Calculated properties

r2SCAN+rVV10 gives Cs4AuH3 in Im-3m a mass per unit volume of 4.91 g/cc, an E_hull (compound itself excluded from the hull) of 53 meV atom⁻¹ and an E_coh per atom of 1.99 eV atom⁻¹.